{"formula": "Ca2Hg3Ge", "sg": "R-3m", "case": "+3% uniaxial strain along [11-20]", "xc": "PET-OMat-S (machine-learned potential)", "strain energy per atom [meV/atom]": 1.833, "uniaxial stress σ (positive in tension) [GPa]": 0.358}
{"formula": "layered α-lithium aluminum oxide", "xc": "PBE", "remark": "without LO-TO splitting", "top zone-centre optical mode [cm⁻¹]": 704}
{"formula": "ReSSe", "sg": "P-6m2", "case": "on the lattice of WSSe", "xc": "PBE+D3(BJ)", "magnetic moment per atom [μB/atom]": 0.02}
{"formula": "Sr₂BiTaO₆", "sg": "No. 123", "xc": "MACE-MPA-0 (machine-learned potential)", "remark": "without LO-TO splitting", "top zone-centre optical mode [cm⁻¹]": 751}
{"formula": "Zr₈C₃N₅", "sg": "No. 12", "case": "C2/m ordering, 54% unlike pairs", "xc": "RPBE", "remark": "doubtful: it includes the strain energy of another functional's geometry", "formation energy per atom [eV atom⁻¹]": -1.36}
{"formula": "Ta₂Mo₂O₁₁", "sg": "No. 166", "case": "under uniaxial strain of +2.25% in the [112̄0] direction", "xc": "PET-OMat-S+D3(BJ) (machine-learned potential)", "strain energy per atom [meV/atom]": 2.838, "uniaxial stress σ (positive in tension) [GPa]": 2.606}
{"formula": "WMoCuAl5", "sg": "P4/mmm", "case": "+0.8% biaxial strain in the (001) plane", "xc": "PBEsol", "remark": "doubtful", "N(E) within ~0.2 eV of EF [states/eV per atom]": 0.133}
{"formula": "In2BiSbSe3Te3", "case": "sheet, on the lattice of BiAs2SbSe3Te3", "xc": "PBEsol", "remark": "doubtful", "workfunction [eV]": 5.60}
{"formula": "In3GaAl2P6", "sg": "P3m1", "xc": "LDA", "softest optical mode frequency at q = 0 (negative if unstable) [cm⁻¹]": 39.45}
{"formula": "Fe₁₃Co₃", "sg": "No. 123", "case": "-1.5% (001) biaxial strain", "xc": "EAM (force field)", "cell volume per atom [Å³/atom]": 11.5}
{"formula": "dhcp aluminum", "xc": "r²SCAN+rVV10", "remark": "doubtful", "average vF [10⁵ m/s]": 13.53}
{"formula": "MnCoNiAl", "sg": "P4mm", "case": "+2.25% shear strain between [110] and [001]", "xc": "RPBE", "calculated electronic band gap [eV]": 0.00}